Computed values

Calculations on bis(hexafluoroacetylacetonato)copper adsorbed on a full inhibitor layer of butanethiol (bound by BuSH → C4H9S* + ½ H2; 6.1 per nm²), less one molecule per cell, on bare Cu(111) surface (surface cell area 1.48 nm²) with transition-state theory on r²SCAN+rVV10 (remark: not checked against measurements; the adsorbed precursor is ionized, so this holds only at about one per cell; with estimated vibrations) yield an Arrhenius desorption activation energy of the intact molecule at 250 °C of 1.04 eV, a log₁₀ of the Arrhenius prefactor for desorption of the intact molecule, in s⁻¹, at 250 °C of 18.8, a log10 k_des (k_des in s⁻¹) for desorption of the intact molecule at 150 °C of 6.4, a log10 k_des (k_des in s⁻¹) for desorption of the intact molecule at 250 °C of 8.8 and a log10 k_des (k_des in s⁻¹) for desorption of the intact molecule at 350 °C of 10.4. With r²SCAN+rVV10, we obtain for the reaction Ru(acac)3 → C15H20O6Ru* + H* (by C-H scission; Ru(acac)3 = tris(acetylacetonato)ruthenium) at a full inhibitor layer of aniline (bound by aniline → C6H6N* + ½ H2; 1.9 per nm²) on bare Ru(0001) (1.57 nm² cell) (remark: not checked against measurements; the top may be a constrained point on the way into the layer) a transition-state energy relative to the separated reactants of -0.65 eV and a ΔE‡ shift of the TS level by the inhibitor (inhibited − uninhibited, best site on each) of 2.98 eV. With ωB97M-V//r²SCAN+rVV10, we obtain for the reaction [C6H6N]H* + Ru(EtCp)2 → [C6H6N]Ru(EtCp)* + EtCpH (Ru(EtCp)2 = bis(ethylcyclopentadienyl)ruthenium) at a full inhibitor layer of aniline (bound by aniline → aniline*; 0.9 per nm²) on Al2O3 (amorphous, 7.2 surface F per nm²) (surface cell area 1.11 nm²) (remark: not checked against measurements; one patch of a glass that a learned potential made; the slab has a lower form) a reaction energy to the adsorbed products, relative to the separated reactants of 0.71 eV. Calculations on tetrakis(ethylmethylamido)hafnium adsorbed on TiN(111) fully covered by NH groups sitting where the next N atoms would be (surface cell area 1.47 nm²) with RPBE//r²SCAN+rVV10 (remark: not checked against measurements) yield an adsorption energy for molecular (undissociated) adsorption, negative if favorable of 0.82 eV. With rev-vdW-DF2//r²SCAN+rVV10, we obtain for the reaction [C6H6N]* + HfCp2Cl2 → Cl* + [C6H6N]Hf(C5H5)2Cl* (HfCp2Cl2 = dichlorobis(cyclopentadienyl)hafnium) at a full inhibitor layer of aniline (bound by aniline → C6H6N* + ½ H2; 2.7 per nm²), less one molecule per cell, on bare W(110) surface (surface cell area 1.48 nm²) (remark: not checked against measurements; from a constrained structure, not a true saddle) a transition-state energy relative to the separated reactants of 0.40 eV and an E_a from the adsorbed state of 1.63 eV. Calculations on MoF6 adsorbed on a full inhibitor layer of butylphosphonic acid (bound by BuPO3H2 → PC4H10O3* + ½ H2; 5.9 per nm²), less one molecule per cell, on bare Mo(110) (1.54 nm² cell) with transition-state theory on rev-vdW-DF2//r²SCAN+rVV10 (remark: not checked against measurements; each molecule is taken to wait as the bound ion; the adsorbed precursor is ionized, so this holds only at about one per cell; the reference layer relaxed to a lower form; with estimated vibrations) yield an Arrhenius desorption activation energy of the intact molecule at 400 °C of 1.59 eV, a log10 k_des (k_des in s⁻¹) for desorption of the intact molecule at 250 °C of -0.1, a log10 k_des (k_des in s⁻¹) for desorption of the intact molecule at 400 °C of 3.4 and a log10 k_des (k_des in s⁻¹) for desorption of the intact molecule at 550 °C of 5.5. Calculations on the reaction Ru(dmbd)(CO)3 → Ru(dmbd)(CO)2* + CO (Ru(dmbd)(CO)3 = tricarbonyl(2,3-dimethylbutadiene)ruthenium) on HfO2 (amorphous, 6.7 surface F per nm²) (10 Pa gas pressure, 1.19 nm² cell) with transition-state theory on ωB97M-V//r²SCAN+rVV10 (remark: r2SCAN+rVV10 missed its lab check on sticking probabilities; one patch of a glass that a learned potential made; the slab has a lower form) yield an activation energy of the reaction from the adsorbed state, from the local Arrhenius slope at 250 °C of 1.21 eV, a log10(k/s⁻¹) from the adsorbed state at 250 °C of 1.6, a base-10 logarithm of the reverse rate coefficient in s⁻¹ at 250 °C of 8.0 and a log10 of the probability of reaction per gas-surface collision at 250 °C of -7.0. Calculations on the reaction Ru(cymene)(chd) → C16H21Ru* + H* (by C-H scission, and then H2O leaves to the gas, taking the surface's OH with it; Ru(cymene)(chd) = (1,3-cyclohexadiene)(p-cymene)ruthenium) on OH-covered Cu2O(100) (5.6 bridging OH per nm²), a model for native Cu oxide (surface cell area 1.43 nm²) with optB88-vdW//r²SCAN+rVV10 (remark: r2SCAN+rVV10 missed its lab check on barriers; a lower path may exist) yield a transition-state energy relative to the separated reactants of 0.27 eV. Calculations on the reaction O-H* + AlH3(NMe3) → O-AlH2(NMe3)* + H2 (AlH3(NMe3) = trihydrido(trimethylamine)aluminium) at a full inhibitor layer of (dimethylamino)trimethylsilane (bound by SiMe3(NMe2) + H* → SiC3H9* + C2H7N; 2.8 per nm²) on OH-terminated amorphous SiO2 (4.1 OH nm⁻²) (10 Pa gas pressure, 1.45 nm² cell) with transition-state theory on r²SCAN+rVV10 (remark: not checked against measurements; one patch of a glass that a learned potential made; the slab has a lower form; with estimated vibrations) yield a log10 of the first-order pre-exponential factor for reaction of the adsorbed species in s⁻¹ at 250 °C of 11.3 and a log10(k/s⁻¹) from the adsorbed state at 250 °C of 1.0. Calculations on the reaction O-H* + Hf(OtBu)4 → O-Hf(OtBu)3* + tBuOH (Hf(OtBu)4 = tetrakis(tert-butoxo)hafnium) on amorphous InGaZnO4 with 6.9 OH per nm² (2.33 nm² cell, gas at 10 Pa) with transition-state theory on r²SCAN+rVV10 (remark: this method missed its lab check on sticking probabilities; one patch of a glass that a learned potential made; the slab has a lower form) yield a base-10 logarithm of the reverse rate coefficient in s⁻¹ at 250 °C of 12.8 and a log10 of the probability of reaction per gas-surface collision at 250 °C of 0.0. With transition-state theory on rev-vdW-DF2//r²SCAN+rVV10, we obtain for the reaction Ru(EtCp)2 → Ru(EtCp)* + EtCp* (Ru(EtCp)2 = bis(ethylcyclopentadienyl)ruthenium) at a full inhibitor layer of butanethiol (bound by BuSH → C4H9S* + ½ H2; 7.0 per nm²), less one molecule per cell, on bare Rh(111) surface (10 Pa gas pressure, 0.99 nm² cell) (remark: not checked against measurements; a surface atom is drawn up, over an unknown barrier; from a constrained structure, not a true saddle; its electronic state is in doubt; r2SCAN+rVV10's magnetism here may be an artefact; the reference layer relaxed to a lower form; with estimated vibrations) a log10(k/s⁻¹) from the adsorbed state at 250 °C of -40.7. With HSE06-D3(BJ)//r²SCAN+rVV10, we obtain for the reaction O-H* + MoO2Cl2 → O-MoO2Cl* + HCl at a full inhibitor layer of pyridine (bound by pyridine → C5H4N* + H*; 2.0 per nm²), less one molecule per cell, on amorphous MoO3 with 4.1 OH/nm² (model of the native oxide on Mo) (surface cell area 1.46 nm²) (remark: not checked against measurements; a lower path may exist; from a constrained structure, not a true saddle; its electronic state is in doubt; one patch of a glass that a learned potential made; the constraint may raise the top) an E_a from the adsorbed state of 1.39 eV. Calculations on the reaction Ru(dmbd)(CO)2* + H2 → RuH(CO)2(dmbd·H)* (and then RuC8H12O2 leaves to the gas) on Si(100)-(2×1), with one H on each dimer atom, carrying the product of Ru(dmbd)(CO)3 → Ru(dmbd)(CO)2* + CO (surface cell area 1.18 nm²) with r²SCAN+rVV10 (remark: not checked against measurements; an approximate top, which may be no true saddle) yield an E_a from the adsorbed state of 1.36 eV and a transition-state energy relative to the separated reactants of 1.29 eV. With transition-state theory on rev-vdW-DF2//r²SCAN+rVV10, we obtain for tetrakis(dimethylamido)hafnium adsorbed on bare Ir(111) surface (surface cell area 1.02 nm²) (remark: this method missed its lab check on desorption) an Arrhenius desorption activation energy of the intact molecule at 250 °C of 3.29 eV, a log10 k_des (k_des in s⁻¹) for desorption of the intact molecule at 150 °C of -15.2, a log10 k_des (k_des in s⁻¹) for desorption of the intact molecule at 250 °C of -7.7, a log10 k_des (k_des in s⁻¹) for desorption of the intact molecule at 350 °C of -2.6 and a log10 k_des (k_des in s⁻¹) for desorption of the intact molecule at 450 °C of 1.0. Calculations on the reaction hexyne → C6H9* + H* (by C-H scission, with the H going to the surface's N; hexyne = 3-hexyne) on bare TaN(100) (cubic, distorted) (10 Pa gas pressure, 1.54 nm² cell) with transition-state theory on optB88-vdW//r²SCAN+rVV10 (remark: r2SCAN+rVV10 missed its lab check on sticking probabilities; a structure isn't fully relaxed; its electronic state is in doubt; the ideal slab's distortion is peculiar to this cell; with estimated vibrations) yield a log10(k/s⁻¹) from the adsorbed state at 250 °C of -1.7. With r²SCAN+rVV10, we obtain for the reaction O-H* + Ru(EtCp)2 → O-Ru(EtCp)* + EtCpH (Ru(EtCp)2 = bis(ethylcyclopentadienyl)ruthenium) at a full inhibitor layer of butylphosphonic acid (bound by BuPO3H2 → PC4H10O3* + H*; 2.8 per nm²) on wurtzite CoO(0001) with 5.7 bridging OH per nm² (a model of cobalt's native oxide) (1.40 nm² cell) (remark: an unconfirmed saddle) a partial charge of the reacting H atom at the transition state from Bader analysis of 0.50 e, a partial charge of the reacting Ru atom at the transition state from Bader analysis of 0.79 e and a partial charge of the reacting C atom at the transition state from Bader analysis of -0.23 e.